Computed values

LaPd2Si2 (lanthanum palladium silicide) in I4/mmm by r2SCAN meta-GGA → bulk modulus 129 GPa
Zn2CrF6 in P21/c by HSE06 hybrid DFT → calculated least direct gap 2.59 eV
BiInAl2Se6 (bismuth indium aluminum selenide) in C2/c by r2SCAN+rVV10 → field gradient Vzz (Bi) -4.35 ×10²¹ V/m², field gradient's asymmetry (Bi) 0.98, quadrupole coupling size (Bi) 44.4 MHz, highest NQR line (Bi) 6.79 MHz, field gradient Vzz (In) -11.0 ×10²¹ V/m², field gradient's asymmetry (In) 0.21
C8H18Cl4Si2 in P-1 by HSE06 hybrid DFT → calculated band gap 5.6 eV
C11H13F3O7 in P21 by r2SCAN + SOC → valence spin splitting 0.00 meV, conduction spin splitting 0.00 meV
Ce6SbS12 in R-3 by r2SCAN+rVV10 → magnetic moment 0.0 μB/atom
Nb6MnGa intermetallic in Pm-3 by r2SCAN meta-GGA → plasma frequency 3.16 eV, rms Fermi velocity 3.34 ×10⁵ m/s, resistivity times mean free path 18.3 ×10⁻¹⁶ Ω m², spin polarisation of current 48 %
spinel MgSc2Te4 by HSE06 hybrid DFT → calculated least direct gap 1.13 eV, calculated band gap with spin-orbit coupling 0.81 eV, calculated least direct gap with spin-orbit coupling 0.81 eV
Ba2ZnFeO6 (barium zinc iron oxide) in Fm-3m by r2SCAN+U → colour CIELAB (L*) 58, colour CIELAB (a*) -1, colour CIELAB (b*) 5, colour CIELAB (C*) 5
AgVTe4 in C2/m by r2SCAN+rVV10 → electrons per atom (filled shells, Ag 4d) 9.8, band centre from the Fermi level (filled shells, Ag 4d) -4.82 eV, electrons per atom (filled shells, V 3d) 3.8, band centre from the Fermi level (filled shells, V 3d) -1.67 eV, electrons per atom (filled shells, Te 5s) 1.9, band centre from the Fermi level (filled shells, Te 5s) -11.47 eV
Ba4AgF10 (barium silver fluoride) in R-3m by r2SCAN meta-GGA → magnetic moment 0.1 μB/atom
CaPd2Pt in R-3m by r2SCAN meta-GGA → width of hyperbolic range 0.00 eV, mean interband ε2 from 800 to 2500 nm 46
KBi3O4Cl2 in Amm2 by HSE06 hybrid DFT → calculated band gap 3.5 eV
C6H10AuCl in P41 by r2SCAN+rVV10 → formation energy -0.1 eV/atom
La5CoBi2 intermetallic in Pbam by r2SCAN+rVV10 → elastic constant (C11) 56.1 GPa, elastic constant (C12) 34.9 GPa, elastic constant (C13) 29.5 GPa, elastic constant (C22) 97.0 GPa, elastic constant (C23) 40.8 GPa, elastic constant (C33) 80.7 GPa
Li2Pt intermetallic in P6/mmm by r2SCAN meta-GGA → density 8.68 g/cm³
YIrSb (yttrium iridium antimonide) in P-62m by r2SCAN meta-GGA → volume 21 Å³/atom
CeN in Fm-3m by r2SCAN meta-GGA → interband ε2 (0.5 eV) 19, interband ε2 (0.75 eV) 12, interband ε2 (1 eV) 10, interband ε2 (1.25 eV) 7.5, interband ε2 (1.5 eV) 5.1, interband ε2 (2 eV) 3.3
Ag2In2TeS3 in C2 by r2SCAN+rVV10 → nearest neighbours (In–S) 2.48 Å, nearest neighbours (Ag–S) 2.54 Å, nearest neighbours (In–Te) 2.75 Å
BaRhAs2 (barium rhodium arsenide) in Cmcm by r2SCAN meta-GGA → interband ε2 (3 eV) 7.3, interband ε2 (5 eV) 7.9
C8H17N5O5Zn in C2 by r2SCAN+rVV10 → volume 8 Å³/atom
Y3Ni19B10 (yttrium nickel boride) in C2/m by r2SCAN meta-GGA → plasma frequency 2.04 eV, rms Fermi velocity 1.78 ×10⁵ m/s, resistivity times mean free path 22.6 ×10⁻¹⁶ Ω m², lowest plasma frequency 1.85 eV, highest plasma frequency 2.18 eV, resistivity times mean free path along best axis 20.3 ×10⁻¹⁶ Ω m²
IrPd2Zn8 intermetallic in Immm by r2SCAN meta-GGA → mean Bader basin volume (Ir) 20.4 Å³, mean Bader basin volume (Pd) 18.0 Å³, mean Bader basin volume (Zn) 12.6 Å³
Sr3Sc2O5Br2 in I4/mmm by r2SCAN + SOC → r2SCAN gap with the coupling 4.62 eV